First-principles data

Compound  Symmetry  System  Method  Result
ZnNaAgSiTe₄  I4̄, no. 82  on the lattice of AgCuZnSiTe4  HSE06  theoretical Eg (direct) 1.413 eV
Ga₃SbN₂As₂  Pm, no. 6  on the lattice of Ga3AlN2As2  r2SCAN-L  density of electronic states g(E) within roughly 0.2 eV on either side of the Fermi level 0.244 states/eV per atom
CoHfSi  Pnma, no. 62  -1% biaxial strain in the (010) plane  r²SCAN  first-shell Co bond distance (max.) 2.424 Å; relative change in the (010) interplanar spacing 0.838 %
GaZnNO  Pca2₁, no. 29  -  PBEsol  cell volume per atom 11.6 A^3/atom